Cleavage along a (111) plane doped with Si at Co sites in CoSi$_{2}$ (cobalt disilicide) (Fm$\bar{3}$m) (fluorite-type structure, 2.05 Si per nm² (1 per 4 primitive cells of the plane), neutral cell, cleaved between atomic planes 1.53 Å apart, Si outermost on both faces) was studied in PBEsol on rescaled r2SCAN geometries (remark: not checked against measurements), where its change in rigid work of separation per Si atom relative to the pure crystal equals -0.64 eV, its maximum traction under rigid separation (estimated at the r2SCAN peak-traction opening) equals 28.6 GPa and its relative change in peak traction compared with the pure crystal, estimated at the r2SCAN peak opening equals -1.9 %.